orthorhombic LaTaO4 (010), 14.7-Å-thick slab | PBE (remark: doubtful: it includes the strain energy of another functional's geometry) | surface formation energy: 0.8 J m-2